Calculated properties

Within MACE-MPA-0 (machine-learned potential), MnCoNi (I4mm) is found to have a C44 of 126.8 GPa, a VRH Poisson's ratio of 0.187, an isotropic aggregate VP of 5.079 km s⁻¹, a polycrystalline shear wave velocity of 3.151 km s⁻¹ and a θD^el of 461.9 K.

Within MACE-MPA-0 (machine-learned potential), Ag₈O₃S (P4̄2m, No. 111) (remark: doubtful: it relaxed to a cell whose proportions differ from the given one's by over 8%) is found to have a C44 of 3.46 GPa.

Within MACE-MPA-0 (machine-learned potential), ordered CdGe₀.₅Si₀.₅O₃ (R3, No. 146) is found to have a C44 of 28.55 GPa, a VRH Poisson's ratio of 0.340, an isotropic aggregate VP of 6.016 km s⁻¹, a polycrystalline shear wave velocity of 2.964 km s⁻¹ and a θD^el of 442.0 K.

Within SevenNet-l3i5 (machine-learned potential), HfTi2Cr2N5 (R3m) is found to have a C44 of 30.45 GPa.

Within PBE, ordered Cd₀.₅Hg₀.₅Te (P4̄m2, No. 115) (remark: doubtful) is found to have a C44 of 16.23 GPa, a VRH Poisson's ratio of 0.348, an isotropic aggregate VP of 2.802 km s⁻¹, a polycrystalline shear wave velocity of 1.354 km s⁻¹ and a θD^el of 135.8 K.

Within MACE-MPA-0 (machine-learned potential), ordered In₀.₅Sc₀.₂₅Al₀.₂₅N (I4̄, No. 82) is found to have a C44 of 71.15 GPa, a VRH Poisson's ratio of 0.317, an isotropic aggregate VP of 6.125 km s⁻¹, a polycrystalline shear wave velocity of 3.171 km s⁻¹ and a θD^el of 436.4 K.

Fe (Fm3̄m, No. 225) was studied in SCAN (remark: doubtful), where its C44 equals 320.5 GPa, its unscreened plasma energy averaged over polarisation directions equals 8.485 eV, its direction-averaged resistivity scaling figure of merit (ρ0λ) equals 3.166 10⁻¹⁶ Ω m², its VRH Poisson's ratio equals 0.245, its isotropic aggregate VP equals 8.232 km s⁻¹ and its polycrystalline shear wave velocity equals 4.782 km s⁻¹. Experiment gives Fe (Im-3m) a plasma energy of 4.1 eV, a longitudinal speed of sound of 5.85 km/s (plate (bulk) velocity) and a transverse speed of sound of 3.23 km/s (polycrystal, 293 K). Experiment gives Fe (α, Im-3m) a Poisson's ratio of 0.28 (293 K).

Au (Fm-3m) was studied in rSCAN, where its C44 equals 30.13 GPa. Experimentally, it has a C44 of 41.5 GPa (fcc, single crystal, 298 K, adiabatic).

Within PET-OMat-S (machine-learned potential), MoSi₂C₃ (P3m1, No. 156) is found to have a C44 of 46.80 GPa.

Within SevenNet-l3i5 (machine-learned potential), Mn₃Co₃Sn₂ (P4mm, No. 99) (remark: not the ground state) is found to have a C44 of 103.7 GPa.

Within PET-OMat-S (machine-learned potential), NbMoN₂ (P3m1, No. 156) is found to have a C44 of 12.90 GPa.

TaW₂CN₂ (P3m1, No. 156) was studied in MACE-MPA-0 (machine-learned potential), where its C44 equals 82.04 GPa, its VRH Poisson's ratio equals 0.337, its isotropic aggregate VP equals 5.475 km s⁻¹, its polycrystalline shear wave velocity equals 2.712 km s⁻¹ and its θD^el equals 415.0 K.

ordered Hg₀.₅Zn₀.₅S (P6₃mc, No. 186) was studied in Stillinger-Weber (force field), where its C44 equals 23.21 GPa, its VRH Poisson's ratio equals 0.353, its isotropic aggregate VP equals 4.500 km s⁻¹, its polycrystalline shear wave velocity equals 2.144 km s⁻¹ and its θD^el equals 255.0 K.

Within rigid-ion Morse (force field), TiO₂ (P3₁21, No. 152) is found to have a C44 of 11.59 GPa, a VRH Poisson's ratio of 0.407, an isotropic aggregate VP of 7.004 km s⁻¹, a polycrystalline shear wave velocity of 2.777 km s⁻¹ and a θD^el of 349.9 K. Measurements on TiO2 (phase not stated) find a Poisson's ratio of 0.268 (single crystal) and a Debye temperature of 760 K (calorimetric, low-temperature limit). Measurements on TiO2 (rutile, P42/mnm) find a longitudinal speed of sound of 9.253 km/s (single crystal, 298 K, Hill average from single-crystal constants, ultrasonic pulse) and a transverse speed of sound of 5.04 km/s.

Within PET-OMAD-S (machine-learned potential), TaVN2 (P-6) is found to have a C44 of 176.8 GPa.

ordered In₀.₅Ga₀.₅Sb (P3m1, No. 156) (using the InAlSb₂ cell parameters) was studied in PET-OMat-S (machine-learned potential), where its C44 equals 17.96 GPa, its VRH Poisson's ratio equals 0.274, its isotropic aggregate VP equals 3.559 km s⁻¹, its polycrystalline shear wave velocity equals 1.985 km s⁻¹ and its θD^el equals 204.5 K.

wurtzite InAs (P6₃mc, No. 186) was studied in CHGNet 0.3.0 (machine-learned potential), where its C44 equals 4.00 GPa, its VRH Poisson's ratio equals 0.426, its empirically estimated Vickers hardness equals 0.770 GPa, its isotropic aggregate VP equals 2.728 km s⁻¹, its polycrystalline shear wave velocity equals 0.981 km s⁻¹ and its θD^el equals 107.1 K. In the lab, InAs (F-43m) shows a Poisson's ratio of 0.28 (polycrystal), a microindentation hardness of 380 kgf/mm², a longitudinal speed of sound of 4.35 km/s and a transverse speed of sound of 2.35 km/s. In the lab, InAs (sphalerite, F-43m) shows a Debye temperature of 249 K.

Within PET-OMat-S (machine-learned potential), Fe₂Pt₃Mn₃ (P4̄m2, No. 115) (remark: not the ground state) is found to have a C44 of 95.43 GPa and a VRH Poisson's ratio of 0.207.

Within EAM (force field), W3Mo3Co7 (R3m) is found to have a C44 of 60.98 GPa, a VRH Poisson's ratio of 0.329, an isotropic aggregate VP of 5.173 km s⁻¹, a polycrystalline shear wave velocity of 2.612 km s⁻¹ and a θD^el of 365.3 K.

Within MACE-MPA-0 (machine-learned potential), rutile NbO₂ is found to have a C44 of 69.69 GPa, a VRH Poisson's ratio of 0.357, an isotropic aggregate VP of 7.604 km s⁻¹, a polycrystalline shear wave velocity of 3.584 km s⁻¹ and a θD^el of 521.3 K. When NbO2 (low-temperature phase (distorted rutile), I41/a) is measured, the Debye temperature is 596 K (from elastic constants). When NbO2 (tetragonal, I41/a) is measured, the Poisson's ratio is 0.318 (298 K, Hill average from single-crystal constants, ultrasonic pulse), the longitudinal speed of sound is 7.877 km/s (298 K, Hill average from single-crystal constants, ultrasonic pulse) and the transverse speed of sound is 4.069 km/s (298 K, Hill average from single-crystal constants, ultrasonic pulse).

MgO was studied in PBE+D3, where its C44 equals 144.3 GPa. In the lab, it shows a C44 of 148 GPa (single crystal, 293 K, ultrasonic).

TiWMoC₂ (R3m, No. 160) was studied in PET-OMat-S (machine-learned potential), where its C44 equals 111.8 GPa, its VRH Poisson's ratio equals 0.284, its isotropic aggregate VP equals 6.274 km s⁻¹, its polycrystalline shear wave velocity equals 3.448 km s⁻¹ and its θD^el equals 502.2 K.

Nb₂CoNiSi₂ (R3̄m, No. 166) was studied in SevenNet-l3i5 (machine-learned potential), where its C44 equals 62.35 GPa, its VRH Poisson's ratio equals 0.383, its isotropic aggregate VP equals 6.013 km s⁻¹, its polycrystalline shear wave velocity equals 2.620 km s⁻¹ and its θD^el equals 353.4 K.

YNbSi4 (I4/mmm) was studied in MACE-MPA-0 (machine-learned potential), where its C44 equals 73.91 GPa.

Li₂CdSiSe₄ (I4̄, No. 82) was studied in MACE-MPA-0 (machine-learned potential), where its C44 equals 19.49 GPa.

Within PET-OMat-S (machine-learned potential), NiZnSn2 (P-3m1) is found to have a C44 of 32.52 GPa, a VRH Poisson's ratio of 0.317, an isotropic aggregate VP of 3.900 km s⁻¹, a polycrystalline shear wave velocity of 2.018 km s⁻¹ and a θD^el of 248.9 K.

ordered PbSe₀.₅Te₀.₅ (R3̄m, No. 166) was studied in PBE, where its C44 equals 39.05 GPa, its VRH Poisson's ratio equals 0.250, its isotropic aggregate VP equals 3.107 km s⁻¹, its polycrystalline shear wave velocity equals 1.794 km s⁻¹ and its θD^el equals 185.9 K.

Within PET-OMAD-S (machine-learned potential), AgCuCl₂ (R3m, No. 160) is found to have a C44 of 5.71 GPa.

RbNbN₂ (R3̄m, No. 166) was studied in PET-OMat-S (machine-learned potential), where its C44 equals 43.34 GPa, its VRH Poisson's ratio equals 0.233, its isotropic aggregate VP equals 6.212 km s⁻¹, its polycrystalline shear wave velocity equals 3.667 km s⁻¹ and its θD^el equals 490.8 K.

B2 NiMn was studied in PET-OMat-S (machine-learned potential), where its C44 equals 98.51 GPa and its VRH Poisson's ratio equals 0.362.

ordered ZnGa₁.₅Al₀.₅O₄ (R3̄m, No. 166) was studied in MACE-MPA-0 (machine-learned potential), where its C44 equals 68.29 GPa, its VRH Poisson's ratio equals 0.303, its isotropic aggregate VP equals 6.999 km s⁻¹, its polycrystalline shear wave velocity equals 3.722 km s⁻¹ and its θD^el equals 564.4 K.

ordered MgSe₀.₄Te₀.₆ (R3m, No. 160) was studied in PET-OMAD-S (machine-learned potential), where its C44 equals 8.89 GPa, its VRH Poisson's ratio equals 0.372, its isotropic aggregate VP equals 3.777 km s⁻¹, its polycrystalline shear wave velocity equals 1.703 km s⁻¹ and its θD^el equals 183.4 K.